First-principles data

r2SCAN + Boltzmann transport with a constant mean free path gives epsilon-titanium(II) hydride (I4/mmm) (structure optimized with r2SCAN) (remark: not checked against measurements) a three-axis average of the transverse orbital MR at a field-mean free path product of 100 T nm of 1.3 %, a three-axis average of the transverse orbital MR at a field-mean free path product of 1000 T nm of 60 %, a longitudinal orbital magnetoresistance Δρ/ρ at Bℓ = 100 T nm, averaged over three axes of 0.70 % and a longitudinal orbital magnetoresistance Δρ/ρ at Bℓ = 1000 T nm, averaged over three axes of 21 %.